First-principles data

According to G0W0@r2SCAN, Al₅GaIn₅ScTeS₁₇ (P1) has a calculated minimum direct gap minus fundamental gap from G0W0, excluding exciton binding of 0.02 eV.